Calculated properties

formula, symmetry, case, method, result
D03 triiron silicide, -, "germanium incorporated on the silicon sublattice (Ge_Si), 1/8 substitution", DFT (LDA), "unit-cell parameter a 5.482 Å; doped-site bond distance d_avg, averaged over the 8 nearest neighbours 2.403 Å; ΔV_atom/V_atom 0.673 %"
shandite-type Co3Sn2S2, -, "antimony incorporated on the tin sublattice (Sb_Sn) (8-fold site), 12.5% Sb-doped", DFT-PBE, "unit-cell parameter a 5.399 Å; c lattice constant 13.12 Å; doped-site bond distance d_avg, averaged over the 8 nearest neighbours 2.733 Å; ΔV_atom/V_atom 0.071 %"
trigonal Pb3C2Ge, #156, -, DFT-r2SCAN, unit-cell parameter a 3.956 Å; c lattice constant 10.13 Å; density ρ 8.689 g/cm3; mean NN distance 2.374 Å; shortest interatomic distance 2.280 Å
AgAuF4, I4/mcm, "Na substituting for Ag, 1 in 4", DFT (LDA), "unit-cell parameter a 5.514 Å; c lattice constant 10.51 Å; doped-site bond distance d_avg, averaged over the 8 nearest neighbours 2.377 Å; ΔV_atom/V_atom -1.087 %"
hexagonal ordered BaCuP0.5Sb0.5, #187, "germanium incorporated on the antimony sublattice (Ge_Sb), 1/4 substitution", DFT-PBEsol, "unit-cell parameter a 4.319 Å; c lattice constant 9.382 Å; doped-site bond distance d_avg, averaged over the 3 nearest neighbours 2.369 Å; ΔV_atom/V_atom -1.351 %"
orthorhombic GaAl2Bi3, #44, -, DFT-r2SCAN, unit-cell parameter a 4.520 Å; b 13.50 Å; c lattice constant 6.331 Å; density ρ 6.453 g/cm3; mean NN distance 2.752 Å; shortest interatomic distance 2.750 Å
tetragonal bismuth oxysulfide, #139, "fluorine incorporated on the oxygen sublattice (F_O), 1/10 substitution", DFT-PBEsol, "unit-cell parameter a 3.853 Å; c lattice constant 11.90 Å; doped-site bond distance d_avg, averaged over the 4 nearest neighbours 2.461 Å; ΔV_atom/V_atom 1.342 %"
YSc4N5, R-3m, -, DFT-PBEsol, unit-cell parameter a 3.219 Å; c lattice constant 39.42 Å